{"compound": "a-InGaZnO (In:Ga:Zn = 1:1:2)", "system": "Zn atom (bonded to 3 O; to 4 O without the defect; 2.62 Å from the defect) at an O vacancy holding one H (charge -1; as H on metal; the missing O was bonded to 1 Ga and 2 Zn; nearest metals Ga at 1.8 Å, Zn at 2.0 Å, Zn at 2.6 Å, Zn at 3.2 Å and Zn at 3.7 Å)", "method": "DFT (r2SCAN)", "remark": "not checked against measurements; a learned potential made the glass; it may ionize in a larger cell; metals trap two of the electrons, and in HSE06 such forms are almost never as stable as charge +1; includes a lasting rearrangement of the glass; without the cell's charged background, about 0.2 eV higher per unit of positive charge; with the core hole its sign may differ", "initial-state Zn 1s binding-energy shift (relative to its element's mean in the defect-free film) [eV]": 0.68, "initial-state Zn 1s binding-energy shift (relative to the same atom without the defect) [eV]": 1.22}
{"compound": "non-polar orthorhombic (Pbcn) HfO2 with In on 18.8% of the cation sites and compensating vacancies on 4.69% of the O sites", "system": "stress-free, one quasi-random Hf26In6O61 cell", "method": "DFT (PBEsol)", "remark": "not checked against measurements", "shortest edge of the pseudocubic cell [Å]": 4.950, "middle edge of the pseudocubic cell [Å]": 5.228, "longest edge of the pseudocubic cell [Å]": 5.666}
{"compound": "amorphous In-Ga-Zn oxide (In:Ga:Zn = 1:1:4)", "system": "Zn atom (bonded to 4 O at 1.91 to 2.02 Å), defect-free, quenched sample 1", "method": "HSE06 on r2SCAN geometries", "remark": "such values missed their lab check; a learned potential made the glass", "quadrupole coupling C_Q of ⁶⁷Zn [MHz]": 14.9}
{"compound": "gaseous Mo(C2H4)(CO)3", "system": "name: tricarbonyl(ethylene)molybdenum", "method": "ωB97X-D3(BJ)", "Hirshfeld charge on the Mo atom [e]": 0.40, "Hirshfeld charge on the ethylene ligand [e]": 0.00, "least positive Hirshfeld charge on one carbonyl ligand [e]": -0.17, "most positive Hirshfeld charge on one carbonyl ligand [e]": -0.09}
{"compound": "ZrF4 in the amorphous phase", "system": "reaction Zr* + 4 F* + Hacac(g) → Zr vacancy + ZrF3(acac)(g) + HF(g) at a top Zr atom (originally bonded to 6 F), 1.39 nm² cell", "method": "RPBE//r2SCAN+rVV10", "remark": "r2SCAN+rVV10 missed its lab check on which materials etch; one site of one small amorphous model", "overall reaction energy per atom removed [eV]": 1.44}
{"compound": "a-Si3N4 with an areal density of 4.3 per nm² for NH2 and 4.3 per nm² for NH", "system": "dichlorodimethylsilane adsorbed, 1.16 nm² cell", "method": "transition-state theory on optB88-vdW//r2SCAN+rVV10", "remark": "not checked against measurements; one patch of a glass that a learned potential made; the slab has a lower form", "Arrhenius activation energy of molecular desorption (250 °C) [eV]": 0.56, "log10 of the rate constant of molecular desorption in s⁻¹ (150 °C)": 10.7, "log10 of the rate constant of molecular desorption in s⁻¹ (250 °C)": 11.9, "log10 of the rate constant of molecular desorption in s⁻¹ (350 °C)": 12.8}
{"compound": "ferroelectric orthorhombic HfO2", "system": "N(O), on the 4a site with 3 Hf + 1 O neighbours at a mean 2.21 Å", "method": "r2SCAN with HSE06 band edges", "remark": "the host's gap may be too narrow; this method missed its lab check", "transition level above valence band (0/-1) [eV]": 2.32, "transition level below conduction band (0/-1) [eV]": 3.76}
{"compound": "amorphous In-Zn oxide (In:Zn = 1:1)", "system": "O atom (bonded to 1 In and 3 Zn; 3.51 Å from the defect) at interstitial H (charge -1; as a hydroxyl; nearest metals Zn at 2.4 Å, Zn at 2.4 Å, Zn at 2.5 Å, In at 2.7 Å and In at 3.0 Å)", "method": "LAK on r2SCAN geometries", "remark": "such values missed their lab check; a learned potential made the glass; it may ionize in a larger cell; metals trap two of the electrons, and in HSE06 such forms are almost never as stable as charge +1", "quadrupole coupling C_Q of ¹⁷O [MHz]": 3.22}
{"compound": "reaction of the OH⁻ anion with Si(OH)3–OSi(OH)3 (model compound for SiO2) that cleaves the Si–O linkage in water", "system": "6 further explicit waters, etchant at 1 mol/L, associative path", "method": "ωB97M-V/C-PCM//B3LYP-D4", "remark": "this method missed its lab check; the change with temperature is unreliable", "log10 of the Eyring rate per bond in s⁻¹ (80 °C, 1 mol/L of etchant)": 3.8}
{"compound": "gas-phase reaction MoO2Br2 + SiH(OSiH3)3 → MoO2(Si(OSiH3)3)Br + HBr", "system": "second reactant: a molecular model of a hydride; surface modeled: silica", "method": "PBE0-D3(BJ)//ωB97X-D3(BJ)", "remark": "not checked against measurements; another of the model's groups binds in the highest saddle, which may lie too low", "activation enthalpy at 298 K (from separated reactants, singlet path) [kJ/mol]": 137.0}
{"compound": "pristine am-InGaZnO4 surface", "system": "reacted AlEt3 (split into C4H10Al (on O) and C2H5 (on Ga)), coverage 0.86 per nm²", "method": "r2SCAN on r2SCAN+rVV10 geometries", "remark": "one small patch, and a learned potential made the glass; other products may be lower", "shift of the vacuum level by the adsorbate (relative to the adsorbate-free surface) [eV]": -0.49}
{"compound": "reaction of Co(CH2CHCH2)(CO)3 with HCOOH to form Co(HCOO)(CO)3 and CH3CHCH2 in the gas phase", "method": "PW6B95-D3(BJ)//ωB97X-D3(BJ)", "remark": "the same calculation in ωB97M-V missed its lab check on transition metals' reaction enthalpies", "reaction enthalpy at 298 K [kJ/mol]": -38.2}
{"compound": "Nb–Xe pair (neutral atoms, isolated)", "system": "lowest electronic state found, relative to the separate atoms", "method": "scalar-relativistic ωB97M-V", "remark": "not checked against measurements", "interaction energy (0.8 Å apart) [eV]": 642.9, "interaction energy (0.9 Å apart) [eV]": 413.8, "interaction energy (1 Å apart) [eV]": 276.3, "interaction energy (1.1 Å apart) [eV]": 188.0, "interaction energy (1.2 Å apart) [eV]": 129.5, "interaction energy (1.3 Å apart) [eV]": 90.37}
{"compound": "tetragonal (P42/nmc) Hf0.5Zr0.5O2 with Yb on 6.25% of the cation sites and compensating vacancies on 1.56% of the O sites", "system": "stress-free, one quasi-random Hf15Zr15Yb2O63 cell", "method": "DFT (r2SCAN)", "remark": "not checked against measurements; 4f levels left out", "calculated band gap (counting any defect levels) [eV]": 4.68}
{"compound": "gaseous Ru(C12H13)(C5H5) (C12H13 has SMILES C1=CC(CCc2ccc[cH-]2)=CC1)", "system": "from the crystal with space group P21/c, 4 formula units per primitive cell, hypothetical packing copied from the Fe analogue, an ordered model of a disordered crystal", "method": "rev-vdW-DF2", "dipole moment [D]": 0.35, "mean Ru-C bond length [Å]": 2.185}
{"compound": "NO on θ = 0.5 ML O (threefold hollows, 2×1) on Mo(110)", "system": "coverage 0.89 per nm², intact", "method": "rev-vdW-DF2", "remark": "a bond of the surface opens", "shortest bond from adsorbate N to surface Mo [Å]": 2.01}
{"compound": "gas-phase dissociative ionization e⁻ + SeCl(OMe) → SeCl + OCH3⁺ (rearranged) + 2 e⁻", "method": "PBE0-D3(BJ)//ωB97X-D3(BJ)", "remark": "not checked against measurements", "thermochemical threshold energy at 0 K [eV]": 9.55}
{"compound": "a-InGaZnO (In:Ga:Zn = 2:2:1)", "system": "In atom (bonded to 6 O at 2.12 to 2.61 Å), defect-free, quenched sample 1", "method": "LAK on r2SCAN geometries", "remark": "such values missed their lab check, which had only other elements; a learned potential made the glass", "quadrupole coupling C_Q of ¹¹⁵In [MHz]": 313}
{"compound": "zinc-blende SiGe", "system": "B(Si)-V(Si) associate, an ordered alloy, charge 0, spin 1/2, about Cs symmetry, nucleus: Si with 4 Ge at 2.41 Å, 6.1 Å from the atom with the most spin", "method": "hybrid DFT (HSE06)", "net spin on the atom (in its Voronoi cell) [electrons]": 0.015, "net s spin on the atom (in its PAW sphere) [electrons]": 0.001, "net p spin on the atom (in its PAW sphere) [electrons]": 0.005}
{"compound": "H3PO4-assisted Si-O hydrolysis step in aqueous etching of SiO2 (modeled by the Si(OH)2F-OSi(OH)3 cluster)", "system": "3 further explicit waters, etchant at 1 mol/L, associative path", "method": "LC-ωPBE-D3(BJ)/SMD//B3LYP-D4", "remark": "this method missed its lab check; the change with temperature is unreliable", "log10 of the Eyring rate per bond in s⁻¹ (80 °C, 1 mol/L of etchant)": 3.4, "log10 of the Eyring rate per bond in s⁻¹ (160 °C, 1 mol/L of etchant)": 2.8}
{"compound": "amorphous oxide of Ga and Zn in the atomic ratio 1:2", "system": "O atom (bonded to 1 Ga and 3 Zn; 2.76 Å from the defect) at an O vacancy holding one H (charge -1; as H on metal; the missing O was bonded to 1 Ga and 3 Zn; nearest metals Zn at 1.5 Å, Zn at 1.6 Å, Zn at 1.8 Å, Zn at 2.0 Å and Zn at 3.3 Å)", "method": "DFT (r2SCAN)", "remark": "such values missed their lab check; a learned potential made the glass; metals trap two of the electrons, and in HSE06 such forms are almost never as stable as charge +1", "quadrupole coupling C_Q of ¹⁷O [MHz]": -1.91, "field-gradient asymmetry η": 0.89}
{"compound": "O at an interstitial site in amorphous In-Ga oxide (In:Ga = 2:1 at. ratio)", "system": "at a site where it rests at charge 0 as a peroxide ion, with O bonded to In at 2.14 Å, In at 2.15 Å, and O bonded to In at 2.27 Å, In at 2.28 Å, In at 2.63 Å, Fermi level at the conduction band minimum, against ½O2", "method": "DD-PBE0", "remark": "a learned potential made the glass; not checked against measurements, and a related check on crystals missed; one site in one model; includes a lasting rearrangement of the glass", "formation energy (charge 0) [eV]": 0.51}
{"compound": "a-InGaZnO (In:Ga:Zn = 1:4:1)", "system": "Ga atom (with a share of the trapped electrons; neighbours O at 1.90, 1.90 and 1.91 Å; nearest metal Ga at 2.46 Å; 1.57 Å from the defect) at an O vacancy (charge 0; the missing O was bonded to 1 In and 2 Ga; nearest metals Ga at 1.3 Å, Ga at 1.6 Å, In at 2.2 Å, In at 3.4 Å and Ga at 3.4 Å)", "method": "HSE06 on r2SCAN geometries", "remark": "such values missed their lab check; a learned potential made the glass; the sign means little, as η is near 1", "quadrupole coupling C_Q of ⁷¹Ga [MHz]": 19.9, "field-gradient asymmetry η": 0.88}
{"compound": "the aqueous half-reaction [TiCl(H2O)5]³⁺ + e⁻ ⇌ [TiCl(H2O)5]²⁺", "method": "r2SCAN-D4/SMD//B3LYP-D4 with no outer waters and a literature proton hydration energy", "remark": "the same calculation in ωB97M-V/SMD missed its lab check; the method's mean absolute error on like measurements is 0.26 V", "standard reduction potential vs SHE [V]": 1.41}
{"compound": "Ga_Al defect 2.1 Å beneath the Al/Ni-terminated (110) surface of NiAl", "method": "r2SCAN+rVV10 on rescaled rev-vdW-DF2 geometries", "remark": "the same calculation in rev-vdW-DF2 missed its lab check on pure metals", "substitution energy (Ga taken from gaseous GaH3 minus 3/2 H2, Al returned to solid Al) [eV]": -0.99, "segregation energy (from the like site 4.2 Å deep, negative if this site is favored) [eV]": 0.00}
{"compound": "free-standing (101) slab of polar orthorhombic (Pca21) Hf0.5Zr0.5O2 with 8 cation layers", "system": "polar axis c, Hf and Zr in alternate planes, with 1 × (F⁻ added on the positive face and O replaced by F on the negative face) per 37 Å² cell", "method": "HSE06 on r2SCAN+rVV10 geometries", "remark": "not checked against measurements", "surface energy (mean of both faces, relative to the crystal and free HF and H2O at 0 K) [J/m2]": 0.96, "energy relative to the bulk monoclinic (P21/c) phase and free HF and H2O at 0 K [meV per cation]": 343.2, "energy of the crystal that it was cut from relative to the bulk monoclinic (P21/c) phase [meV per cation]": 66.5, "energy change from the bare film (per pair of charges put on the faces, taking up HF and giving off H2O, negative if favorable) [eV]": -3.822, "vacuum level at the polarization's positive face minus that at its negative face [eV]": -0.48, "change in ionisation energy from the bare film (from the bulk band edge, mean of both faces) [eV]": 0.64}
{"compound": "clean NiSi(010) slab (Miller indices referred to the Pnma cell with b shortest)", "system": "surface Si atom (bonded to 4 Ni and Si, and to Si of the adsorbate; 0.1 Å above the adsorbate-free surface's top heavy atom) beside reacted SiH4 (split into SiH3 (on Ni and Si) and H (on Si)), coverage 0.89 per nm²", "method": "RPBE ΔSCF on r2SCAN+rVV10 geometries", "remark": "its lab check passed, but had no case like this; the thin slab distorts; the surface is metastable, as it has a lower form; other products may be lower", "core-level Si 2p3/2 binding energy (from the Fermi level, calibrated to one measured line) [eV]": 99.33, "core-level Si 2p3/2 binding-energy shift (relative to the substrate's own line) [eV]": -0.34}
{"compound": "an adlayer of atomic H on Pt(111)", "system": "1.29 nm² cell", "method": "harmonic free energies on rev-vdW-DF2", "remark": "rough, and ignores reactions", "equilibrium coverage (200 °C, under 10 Pa of H2) [per nm²]": 0.8, "equilibrium coverage (300 °C, under 10 Pa of H2) [per nm²]": 0.0, "equilibrium coverage (400 °C, under 10 Pa of H2) [per nm²]": 0.0}
{"compound": "Li–Tc pair (neutral atoms, isolated)", "system": "lowest electronic state found, classical scattering by the repulsive part of the potential, Tc striking Li at rest, by laboratory energy", "method": "scalar-relativistic r2SCAN", "remark": "not checked against measurements", "nuclear stopping cross section (at 1511 eV) [eV Å²]": 359, "nuclear stopping cross section (at 4532 eV) [eV Å²]": 568, "nuclear stopping cross section (at 15108 eV) [eV Å²]": 827, "nuclear stopping cross section (at 45323 eV) [eV Å²]": 951}
{"compound": "bare (10-10) surface of AlN", "system": "etch step HCl(g) → Cl (on 1 Al) + H (on 1 N) (HCl splitting its H-Cl bond, starting over Al and N), 0.93 nm² cell", "method": "r2SCAN+rVV10", "remark": "not checked against measurements", "reaction energy (from the separated reactants to the product) [eV]": -3.29, "energy of the same dissociation (from the separated reactants to its lowest product found, which may be bonded otherwise than in the equation) [eV]": -3.51}
{"compound": "ZrO2 in the polar orthorhombic Pca2_1 structure with La replacing 6.25% and Gd replacing 6.25% of the cations, charge-balanced by vacancies on 3.12% of the O sites", "system": "stress-free, one quasi-random Zr28La2Gd2O62 cell", "method": "hybrid DFT (HSE06)", "remark": "not checked against measurements; the polar phase is strongly distorted", "lattice constant a [Å]": 5.270, "lattice constant b [Å]": 5.130, "lattice constant c [Å]": 5.168}
{"compound": "InP", "space_group": "F-43m", "system": "S_P at the ISF on the (111) plane, charge +1, relative to its site in the bulk on the polar fault's lower-energy side", "method": "PBEsol on rescaled r2SCAN geometries (VASP)", "remark": "not checked against measurements; uncertain by about 0.005 eV from the potential step across the fault", "site energy (0.4 Å from the fault's middle towards the anion face, in hexagonal stacking) [eV]": 0.007, "site energy (3.0 Å from the fault's middle towards the cation face, in hexagonal stacking) [eV]": -0.006}